Calculated properties

the gas-phase reaction SiCp(OMe)3 → SiCp(OMe)2 + OMe; r²SCAN-D4//PBE0-D3(BJ) (remark: not checked against measurements); bond dissociation enthalpy at 298 K 469.8 kJ/mol